SCAN+rVV10 run on Li3TaO4 (Pm) (remark: doubtful: the cell isn't fully relaxed) finished: energy relative to the Pmn21 order = 190.4 meV/atom